Calculated properties

With WC, we obtain for ordered InSb0.5P0.5 in P-4m2, No. 115 a theoretical electronic band gap of 0.00 eV.
With DFT-HSE06, we obtain for Hf6Co4Cu5Au in Amm2, No. 38 (remark: doubtful: it includes the strain energy of another functional's geometry) a formation energy referenced to the P-62m phases of Hf3Co2Au3 and Hf3Co2Cu3 of -7.537 meV atom⁻¹.
Calculations on the (110) facet of MgInBi in F-43m, No. 216 (d_slab = 7.4 Å) with DFT-r2SCAN yield a surface energy σ of 0.48 J/m².
With optB88-vdW, we obtain for the (100) facet of InGa4As4Sb in Imm2, No. 44 (d_slab = 8.3 Å) a conduction band minimum below the vacuum level of 4.05 eV.
Calculations on a C_P center (4-fold site) in Y2Ir4CuP3 in P-4m2, No. 115 (substituted fraction x = 1/12) with DFT-r2SCAN yield an electronic DOS in a window of about ±0.4 eV centered on the Fermi energy of 0.290 states/eV per atom.
Calculations on the (10-10) facet of Y3PBi2 in P-3m1, No. 164 (d_slab = 10.9 Å) with DFT-PBEsol yield an electronic DOS in a window of about ±0.2 eV centered on the Fermi energy of 0.453 states/eV per atom.
Calculations on the (010) facet of rubidium hydrosulfide in P21/m, No. 11 (d_slab = 5.0 Å) with DFT-PBEsol yield an ionization energy of 4.77 eV.
Calculations on the (010) facet of Ca5As4P4 in C2/m, No. 12 (d_slab = 18.1 Å) with DFT-r2SCAN yield a conduction band minimum below the vacuum level of 2.37 eV.
With DFT-HSE06, we obtain for the (100) facet of Pb3CdS4 in Imm2, No. 44 (d_slab = 4.1 Å) a theoretical electronic band gap of 2.92 eV.
Calculations on TiFeH in Pmma, No. 51 with PBEsol+SOC yield an electronic DOS in a window of about ±0.4 eV centered on the Fermi energy of 0.633 states/eV per atom.
Calculations on Se substituting for Te in HgGaSbTe in R3m (12.5% Se) with DFT-HSE06 yield a theoretical largest energy gap near the Fermi level of 0.223 eV and a theoretical occupied-unoccupied gap of 0.223 eV.
Calculations on a thin (100)-oriented layer of YTi2Ir2 (ca. 8 Å thick, in the ordered crystal's own setting, outermost Ir sites occupied by Pt) with DFT-PBEsol yield an average nearest-neighbor distance of 2.561 Å, a thickness d from the bottommost to the topmost atom of 6.402 Å and a distance from a substituent to the closest unsubstituted atom of the slab of 2.428 Å.
Calculations on a V_Te^0 center (site 1 of 2) in Cd5Zn3S6Te2 in R3m, No. 160 (48-atom supercell) with r2SCAN+D3(BJ) (remark: doubtful) yield a net spin magnetization integrated over the cell of 0.201 μ_B and a maximum local spin moment of 0.050 μ_B.
With DFT-HSE06, we obtain for the (100) facet of BaPtIn3 in P4/nmm, No. 129 (d_slab = 7.2 Å) a vacuum work function of 3.66 eV.
With TM, we obtain for a V_Ga^0 center (site 3 of 3) in Y2IrPd3Ga4 in P-4m2, No. 115 (30-atom supercell) an electronic DOS in a window of about ±0.4 eV centered on the Fermi energy of 0.543 states/eV per atom.
With r2SCAN+D3(BJ), we obtain for a Si_Al center (site 3 of 4) in ordered Sc0.5Al0.5N in Pm, No. 6 (substituted fraction x = 1/8) a ΔE_sub of 1.71 eV.
With PET-OMat-S (machine-learned potential), we obtain for Ni5Si in Cmmm, No. 65 a bulk modulus B0 of 208 GPa.
Calculations on the (001) facet of CoCu2Al8 in C2/m, No. 12 (d_slab = 14.9 Å) with HSEsol yield an electronic DOS in a window of about ±0.2 eV centered on the Fermi energy of 0.277 states/eV per atom.
With BEEF-vdW, we obtain for Rh4Ni in I4/m, No. 87 an electronic DOS in a window of about ±0.4 eV centered on the Fermi energy of 1.565 states/eV per atom.
With DFT-r2SCAN, we obtain for the (101) facet of WRh in P4/mmm, No. 123 (d_slab = 8.9 Å) a theoretical electronic band gap of 0.00 eV. Experiment gives bulk WRh (phase not stated) a band gap of 0 eV (a metal, no gap).
Calculations on InSO3H in P-1, No. 2 with DFT-r2SCAN yield a ΔEf of -1.08 eV per atom.
Calculations on Ti2MnTe6 in C2/m, No. 12 with rVV10 yield a theoretical electronic band gap of 0.00 eV.
With DFT-PBEsol, we obtain for Pb2CdSeTe2 in P3m1 a stiffness matrix element C33 of 70.16 GPa, a stiffness matrix element C44 of 25.23 GPa, a ν_VRH of 0.332, a polycrystalline longitudinal sound velocity of 3.087 km s⁻¹, a vt (polycrystal) of 1.548 km s⁻¹ and a Debye temperature from elastic wave velocities of 167.4 K.
Calculations on an In_Sn center in Ag2SnSe3 in Cm, No. 8 (substituted fraction x = 1/6) with DFT (LDA) yield a theoretical occupied-unoccupied gap of 0.000 eV.
Calculations on the (111) facet of La3Sb in Pm-3m, No. 221 (d_slab = 8.5 Å) with DFT-PBEsol yield a surface energy σ of 0.86 J/m².
With DFT-HSE06, we obtain for MgCdSSe in Cm, No. 8 a ΔEf of -1.13 eV per atom.
Calculations on Ir3Rh2 in I4/mmm, No. 139 with optB88-vdW yield an electronic DOS in a window of about ±0.4 eV centered on the Fermi energy of 1.121 states/eV per atom.
Calculations on a V_O^0 center (5-fold site) in Li3BiO4 in P2/c, No. 13 (32-atom supercell, referenced to the pure elements) with DFT-PBEsol yield a defect formation enthalpy ΔHf of 2.26 eV.
Calculations on a Cu_Sn center in Mg3SnSe4 in I-42m, No. 121 (substituted fraction x = 1/5) with AM05 (remark: doubtful: it includes the strain energy of another functional's geometry) yield a ΔE_sub of 0.09 eV.
With DFT (LDA), we obtain for the (110) surface of BaMg in P4/mmm (12.2 Å film) a theoretical electronic band gap of 0.00 eV.
With DFT-r2SCAN, we obtain for the (001) facet of Cr2As in P4/nmm, No. 129 (d_slab = 12.4 Å) an electronic DOS in a window of about ±0.2 eV centered on the Fermi energy of 0.902 states/eV per atom, a spin polarization P close to the Fermi level of 57.83 % and a maximum local spin moment of 3.879 μ_B.
With DFT-HSE06, we obtain for a Pb_In center in MgInF5 in C2/c, No. 15 (substituted fraction x = 1/4) an a-axis length of 8.793 Å, a unit cell dimension b of 6.433 Å, a length of lattice vector c of 7.410 Å, an average of the 7 shortest interatomic distances from the doping site of 2.308 Å and a change in average atomic volume of 2.882 %.